five-coordinate site of ScF3(100), ligand transfer F* + BBr3 → Br* + BFBr2, which hands Br to a top Sc atom (originally bonded to 5 F), 1.62 nm² cell / ωB97M-V//r²SCAN+rVV10 (remark: not checked against measurements) / energy of the most strongly bound state found (relative to the separated reactants) -2.42 eV / reaction energy (from the most strongly bound state found to the separated products) 1.63 eV
amorphous-phase AlF3, ligand transfer F* + Sn(acac)2 → acac* + SnF(acac), which hands acac to a top Al atom (originally bonded to 5 F), 1.39 nm² cell / rev-vdW-DF2//r²SCAN+rVV10 (remark: not checked against measurements; one site of one small amorphous model) / energy of the most strongly bound state found (relative to the separated reactants) -2.75 eV / reaction energy (from the most strongly bound state found to the separated products) 2.13 eV